Simulation summary

Q: What does G0W0 from r2SCAN, before the exciton give for cubic Ba2InTaO6 in No. 225?
A: The calculated band gap by G0W0, before the exciton is 6.43 eV.

Task: estimate the r²SCAN result for hexagonal InHf3N2 in No. 194.
Answer: spin polarisation of the current, negative for the minority spin 0.00 %, lowest plasma frequency of any direction 2.77 eV, highest plasma frequency of any direction 3.05 eV, resistivity times mean free path 21.9 10⁻¹⁶ Ω m², resistivity times mean free path, along the best axis 20.6 10⁻¹⁶ Ω m² and resistivity times mean free path, along the worst axis 25.1 10⁻¹⁶ Ω m²

Q: What does r2SCAN with the coupling to phonons give for monoclinic SrCa3Cu in No. 11?
A: The Sommerfeld coefficient γ in r2SCAN is 12.55 mJ/(mol K²).

Task: estimate the r²SCAN result for cubic RuTe2.
Answer: net magnetic moment 0.00 μB per atom

Task: estimate the r²SCAN result for a (201)-oriented orthorhombic Sc4Sb3Se surface in No. 65.
Answer: work function 3.83 eV

Task: estimate the r2SCAN+rVV10 result for a (110)-oriented tetragonal CaCdZn2Se4 surface in No. 121.
Answer: surface energy 0.50 J/m²

Q: What does r²SCAN give for Gd5Bi3 in P63/mcm?
A: The net magnetic moment is 0.00 μB per atom.

Q: What does linear response in r2SCAN give for tetragonal Ba2Nb5O9 in No. 123?
A: The electron-phonon coupling λ in r2SCAN, with any correction for spin-orbit coupling is 0.21.

Q: What does r²SCAN give for monoclinic Mg7Pd2Ga2 in No. 12?
A: The product of λ and the phonons' mean square energy in r2SCAN, with any correction for spin-orbit coupling is 112 meV² and the logarithmic mean energy of the phonons that couple is 14.7 meV.

Q: What does r²SCAN give for trigonal CaTi2N3 in No. 164?
A: The resistivity at 300 K is 68.9 μΩ cm.

Q: What does r2SCANh, of the electrons alone, at long wavelengths give for monoclinic La3In5O12 in No. 6?
A: The birefringence is 0.024 and the refractive index is 2.077.

Q: What does HSE06 give for pyrochlore La2Sn2O7 (temperature: 300, grain: 20)?
A: The lattice thermal conductivity along c at 300 K by the Boltzmann equation in HSE06 is 6.55 W/(m K).

Q: What does r²SCAN give for BiGa2S4 in P4/nnc (remark: without LO-TO splitting)?
A: The highest zone-center phonon frequency is 400 cm⁻¹.

Q: What does r2SCAN+rVV10 give for a (101)-oriented orthorhombic HfWSi surface in No. 62?
A: The surface energy is 2.84 J/m².

Q: What does Boltzmann equation in r2SCAN+rVV10 give for rhombohedral Bi2Sb2S3 in No. 166?
A: The share of the lattice thermal conductivity that is tunnelling between modes at 300 K by the Boltzmann equation in r2SCAN is 8.00 % and the mean width of the phonons, as a share of their frequency, in r2SCAN with dispersion forces at 300 K is 3.5 %.

Q: What does r2SCAN's bands fitted to HSE06's (with spin-orbit coupling) give for monoclinic ZrSnO4 in No. 13 (temperature: 900, bands: hse06, carriers: holes, doping: 19)?
A: The band gap of the bands used, in HSE06 with spin-orbit coupling is 5.30 eV.